Simulation summary

formula & symmetry & case & method & remark & EA [eV] \\
\hline
La2NiTiO6 & P21/c & (010) surface, 5.5 Å film & DFT-PBEsol & - & 3.90 \\
SrCaNF & R3m & (11-20) surface, 5.4 Å film & DFT-HSE06 & - & 1.85 \\
TeSe$_2$ & - & $\mathrm{S_{Se}}$ center in a sheet, substituted fraction x = 1/24 & DFT-PBEsol & - & 5.10 \\
Sn$_3$S$_3$Se$_2$Te & Cm & 2D slab, N = 2 layers & HSE06+D3 & doubtful & 5.67 \\
BaScAuTe3 & P21/m & (010) surface, 13.0 Å film & rev-vdW-DF2 & - & 3.76 \\
Ni2Ge3O8 & C2/m & (100) surface, 14.1 Å film & r2SCAN+rVV10 & - & 3.74 \\
Ba4P2O & Cmce & (110) surface, 16.2 Å film & HLE16 & - & 1.40 \\
Lu$_2$Si$_2$O$_7$ & P2$_1$/c & (010) surface plane, 10.6 Å thin film & DFT-HSE06 & - & 2.10 \\
KSrRhH$_6$ & F-43m & (110) surface plane, 10.8 Å thin film & mBEEF & - & 1.84 \\
K$_2$CdCl$_4$ & C2/m & (100) surface plane, 5.7 Å thin film & optB88-vdW & - & 2.44 \\
HgGeSe & Pmn2$_1$ & (110) surface plane, 13.3 Å thin film & DFT-HSE06 & - & 4.42 \\
RhTeCl & C2/m & sheet, 2 layers & DFT (LDA) & - & 4.70 \\
ordered MoSe$_{0.5}$Te$_{1.5}$ & P2/m & 2D slab, 1-layer & HSE12 & doubtful & 3.52 \\
CuSn$_2$GaO$_4$ & C2/m & (100) surface plane, 16.9 Å thin film & DFT-HSE06 & - & 3.01 \\
In$_3$GaAsSb$_3$ & R3m & (11-20) surface plane, 8.9 Å thin film & DFT-HSE06 & - & 3.67 \\
AgAlO$_2$ & - & (100) thin film, t ≈ 11 Å, outermost Ag atoms replaced with Au & DFT-HSE06 & - & 3.83 \\
Hg$_2$Zn$_3$Se$_3$Te$_2$ & R3m & (11-20) surface plane, 6.3 Å thin film & DFT-r2SCAN & - & 4.00 \\
ZrF$_4$ & Ccce & 2D slab, N = 2 layers & r2SCAN+D3(BJ)-ATM & - & 4.06 \\
BaAgBi & P-6m2 & (11-20) surface, 9.7 Å film & r2SCAN+SOC & - & 2.94 \\
CsClF$_6$ & R-3m & (11-20) surface plane, 14.3 Å thin film & DFT-r2SCAN & - & 4.82 \\
Ag$_2$WSe$_4$ & I-42m & 2D slab, N = 2 layers & DFT-r2SCAN & - & 4.11 \\
SnZnSeTe & P63mc & sheet, 1 layer & optB86b-vdW+U & doubtful & 4.75 \\
Zn$_2$TaN$_3$ & Cmc2$_1$ & (100) surface plane, 9.7 Å thin film & HISS & - & 2.66 \\
Al2Si2O7 & - & (010) film, about 12 Å thick (on the ordered crystal's own axes), with Sc for the outermost Al & DFT-PBEsol & - & 1.79 \\